Within PBE, rhombohedral CaMg₂P₂O₈ (space group R3m) (remark: doubtful: the cell and its end members may not have kept one structure) is found to have a ΔE_mix vs. R3̄m Ca₃P₂O₈ and R3̄m Mg₃P₂O₈ of 38.58 meV/atom.